First-principles data

Formula & Space group & System & Theory & Cleavage energy [J/m^2] \\
\hline
SnTaSe$_{4}$ & #12 & sheet, 1L & rVV10 & 0.4 \\
SnLa$_{2}$I$_{2}$ & #164 & sheet, 1L & HSE06+D3 & 0.1 \\
BiSc$_{2}$SbTe$_{6}$ & #6 & sheet, 2 monolayers & PET-OMat-S+D3(BJ) (machine-learned potential) & 0.6 \\
Pt$_{2}$TaS$_{3}$Se$_{3}$ & #8 & sheet, 1L & rVV10 & 0.5 \\